Calculated properties

r2SCAN+rVV10 predicts that Te substituting for Zn in ZnGeO3 (Pnma) (1 in 8) has a substitution energy of 5.89 eV.